DFT results

With r²SCAN+rVV10, we obtain for sodium nickel oxide (100) (space group Pmmn) (t_film = 8.4 Å) a surface energy of 2.06 J/m2.
With r²SCAN+SOC, we obtain for AuSnBi₂ (100) (space group Pmmn) (t_film = 5.9 Å) (remark: doubtful: it includes the strain energy of another functional's geometry) a surface energy of 0.43 J/m2.
Calculations on the (11-20) surface of Zr4ZnGaC2 (space group P-6m2) (4.9 Å film) with PBEsol yield a surface energy of 2.10 J/m2.
With MACE-MPA-0 (machine-learned potential), we obtain for Ti₄Ga₅Sn (110) (space group P4/m) (t_film = 13.4 Å) a surface energy of 1.71 J/m2.
Calculations on MnPd₃Ga₂ (110) (space group P4/mmm) (t_film = 8.9 Å) with PBEsol yield a surface energy of 1.13 J/m2.
With r2SCAN, we obtain for the (10-10) surface of ScZr2N3 (space group P-3m1) (5.5 Å film) a surface energy of 3.09 J/m2.
With PET-OMat-S (machine-learned potential), we obtain for the (001) surface of Ti4Mo3 (space group C2/m) (10.4 Å film) a surface energy of 2.21 J/m2.
Calculations on K₂SnBr₄ (100) (space group C2/m) (t_film = 12.4 Å) with r2SCAN yield a surface energy of 0.11 J/m2.
With vdW-DF2, we obtain for cotunnite-type europium(II) chloride (010) (t_film = 8.8 Å) (remark: doubtful: it includes the strain energy of another functional's geometry) a surface energy of 0.25 J/m2.
Calculations on Sc₂InSe (11-20) (space group R-3m) (t_film = 7.3 Å) with HISS (remark: doubtful: it includes the strain energy of another functional's geometry) yield a surface energy of 1.07 J/m2.
Calculations on Cs₂Rh₂NiS₄ (110) (space group Fmmm) (t_film = 10.1 Å) with PBEsol yield a surface energy of 0.81 J/m2.
Calculations on Hf₆CN₅ (010) (space group Cmmm) (t_film = 13.6 Å) with HSE06 (remark: doubtful: it includes the strain energy of another functional's geometry) yield a surface energy of 1.44 J/m2.
With MACE-MPA-0 (machine-learned potential), we obtain for the (100) surface of KNaGdTaO5 (space group P4/nmm) (11.3 Å film) a surface energy of 0.68 J/m2.
Calculations on RbGaP (010) (space group C2/m) (t_film = 9.9 Å) with PBEsol yield a surface energy of 0.43 J/m2.
Calculations on RbMgMnCl₆ (100) (space group C2) (t_film = 9.8 Å) with r²SCAN+rVV10 yield a surface energy of 0.25 J/m2.
Calculations on Cs₂ScAgF₆ (110) (space group Fm-3m) (t_film = 12.6 Å) with HSE06 yield a surface energy of 0.29 J/m2.
Calculations on the (10-11) surface of Ti4Ir2Co (space group R-3m) (10.9 Å film) with HISS (remark: doubtful: it includes the strain energy of another functional's geometry) yield a surface energy of 2.30 J/m2.
With SevenNet-l3i5 (machine-learned potential), we obtain for cubic calcium hexafluorozirconate (110) (t_film = 12.0 Å) a surface energy of 0.60 J/m2.
Calculations on zinc bromide (110) (space group I-42d) (t_film = 6.1 Å) with LDA (remark: doubtful: it includes the strain energy of another functional's geometry) yield a surface energy of 0.36 J/m2.
Calculations on Ta₃Mo (100) (space group Pmma) (t_film = 6.9 Å) with PBEsol yield a surface energy of 2.82 J/m2.
With HSE06, we obtain for the (0001) surface of Pt2Ag (space group P-3m1) (14.0 Å film) (remark: doubtful: it includes the strain energy of another functional's geometry) a surface energy of 1.11 J/m2.
Calculations on ordered Zr₀.₅Ti₀.₅Pd (110) (space group P4/mmm) (t_film = 8.7 Å) with r2SCAN yield a surface energy of 1.62 J/m2.
With LDA, we obtain for the (10-10) surface of Sc3FeGa3Sn2 (space group P-62m) (12.0 Å film) (remark: doubtful: it includes the strain energy of another functional's geometry) a surface energy of 1.20 J/m2.
Calculations on the (100) surface of VGa3 (space group I4/mmm) (5.5 Å film) with PET-OMat-S (machine-learned potential) yield a surface energy of 1.31 J/m2.
With MACE-MPA-0 (machine-learned potential), we obtain for the (110) surface of MnCo3B2 (space group Fmm2) (7.2 Å film) a surface energy of 2.46 J/m2.
With PBEsol, we obtain for fluorite-type AuGa₂ (111) (t_film = 10.5 Å) a surface energy of 0.81 J/m2.
With BEEF-vdW, we obtain for Nb₅Al (010) (space group Cmmm) (t_film = 13.6 Å) (remark: doubtful: it includes the strain energy of another functional's geometry) a surface energy of 2.52 J/m2.
With PBEsol, we obtain for Pb₄O₂SBr₂ (010) (space group C2/m) (t_film = 4.1 Å) a surface energy of 0.30 J/m2.
Calculations on HfPtPd₂ (001) (space group Cmcm) (t_film = 4.6 Å) with HSE06 (remark: doubtful: it includes the strain energy of another functional's geometry) yield a surface energy of 1.67 J/m2.
With r2SCAN, we obtain for ScCuSSe (001) (space group C2/m) (t_film = 11.7 Å) a surface energy of 0.31 J/m2.
Calculations on Zr₆PdTe₂ (10-10) (space group P-62m) (t_film = 20.0 Å) with r²SCAN+SOC (remark: doubtful: it includes the strain energy of another functional's geometry) yield a surface energy of 1.35 J/m2.
With PBEsol, we obtain for TiTaNbMo₆ (010) (space group Fmm2) (t_film = 13.3 Å) a surface energy of 3.04 J/m2.